DFT results

We ran r²SCAN+rVV10 on butanethiol adsorbed on α-cristobalite SiO2(101) slab terminated with OCH3 at 4.9 groups/nm² (1.63 nm² of surface per supercell) and found that its shortest distance from the molecule's S to the surface's O is 3.12 angstrom and its net QTAIM (Bader) charge of the adsorbed species is 0.02 e.